First-principles data

When the (001) surface of RbGaCr2O8 (C2/m) (ending in half a plane of Rb over O) is calculated with DFT (r2SCAN), the surface energy is 0.30 J/m².
We ran r2SCAN+rVV10 on the (10-1) Sr4Te3S surface (P2/c, monoclinic) (Sr-terminated, with Sr2Te3S beneath) and found that its surface energy is 0.44 J/m².
We ran r2SCAN+rVV10 on the (331) Na2Te surface (Fm-3m, cubic) (Na-terminated, with Te beneath) and found that its surface energy is 0.35 J/m².
We ran DFT (r2SCAN) on the (100) olivine-type Mg2SiSe4 surface (Mg-terminated, with 2 Se beneath) and found that its surface energy is 0.33 J/m².
We ran DFT (r2SCAN) on the (001) CaRu2Ge2 surface (I4/mmm, tetragonal) (terminated by a half-occupied layer of Ca, with Ge beneath) and found that its surface energy is 1.10 J/m².
We ran DFT (r2SCAN) on the (111) NiRhP surface (P4/nmm, tetragonal) (P-terminated, with Rh beneath) and found that its surface energy is 1.60 J/m².
When the (100) BaSn(AsO4)2 surface (C2/m, monoclinic) (O-terminated, with O beneath) is calculated with DFT (r2SCAN), the surface energy is 0.89 J/m².
When the (101) CrPd5As surface (P4/mmm, tetragonal) (terminated by a half-occupied layer of Pd, with Pd and Pd beneath) is calculated with DFT (r2SCAN), the surface energy is 1.48 J/m².
When the (110) La2O(CN2)2 surface (C2/c, monoclinic) (N-terminated, with C beneath) is calculated with DFT (r2SCAN), the surface energy is 0.78 J/m².
We ran DFT (r2SCAN) on the (001) orthorhombic CaSiN2 surface (N-terminated, with CaSi, N, N, CaSi, N, N and CaSi beneath) and found that its surface energy is 1.54 J/m².
We ran DFT (r2SCAN) on the (101) BaAg2As2 surface (I4/mmm, tetragonal) (As-terminated, with Ag beneath) and found that its surface energy is 0.63 J/m².
In experiments on ZnTe (F-43m), the surface energy is 0.56 J/m² ((110) face, fracture energy, fracture experiments). We ran r2SCAN+rVV10 on the (100) ZnTe surface (terminated by a half-occupied layer of Zn, with Te beneath) and found that its surface energy is 0.57 J/m².
When the (20-1) surface of TiTa5C4 (C2/m) (ending in half a plane of Ta over 2 C) is calculated with DFT (r2SCAN), the surface energy is 3.45 J/m².
When the (10-1) monoclinic CaSi2O5 surface (terminated by a half-occupied layer of SiO2, with O beneath) is calculated with DFT (r2SCAN), the surface energy is 0.99 J/m².
We ran r2SCAN+rVV10 on the (110) Ca3AsBr3 surface (Pm-3m, cubic) (terminated by a half-occupied layer of Ca2Br2, with CaAsBr beneath) and found that its surface energy is 0.63 J/m².
We ran DFT (r2SCAN) on the (001) surface of NbVP (Pnma) (ending in Nb over P) and found that its surface energy is 2.48 J/m².
We ran DFT (r2SCAN) on the (112) surface of BaPr2ZnO5 (I4/mcm) (ending in half a plane of Zn2O2 over O) and found that its surface energy is 1.08 J/m².
When the (001) surface of CaSiP2 (P41212) (ending in 2 P over Ca) is calculated with DFT (r2SCAN), the surface energy is 0.75 J/m².
We ran r2SCAN+U on the (001) AgFe(SO4)2 surface (C2/m, monoclinic) (terminated by a half-occupied layer of Ag, with O beneath) and found that its surface energy is 0.35 J/m².
We ran DFT (r2SCAN) on the (021) YSn2 surface (Cmcm, orthorhombic) (Sn-terminated, with Sn and Y beneath) and found that its surface energy is 0.89 J/m².
When the (010) LaFe2Al8 surface (Pbam, orthorhombic) (Al-terminated, with LaAl, Al, Al, Al, Fe, Fe, Al and 3 Al beneath) is calculated with DFT (r2SCAN), the surface energy is 1.62 J/m².
We ran DFT (r2SCAN) on the (010) Ti3Ga2Al surface (Cmmm, orthorhombic) (TiGa-terminated, with TiAl beneath) and found that its surface energy is 1.55 J/m².
When the (110) surface of Zn2GaPN4 (I-4) (ending in half a plane of ZnGa over N) is calculated with DFT (r2SCAN), the surface energy is 2.78 J/m².
We ran DFT (r2SCAN) on the (011) Mo2N surface (Pmmn, orthorhombic) (Mo-terminated, with MoN beneath) and found that its surface energy is 3.28 J/m².